r2SCAN meta-GGA predicts that BaSrTa2N2O4 [I4mm] (remark: doubtful: the cell and its end members may not have kept one structure) has a mixing energy relative to SrTaNO2 and BaTaNO2 in the P4mm structure of 5.714 meV atom⁻¹.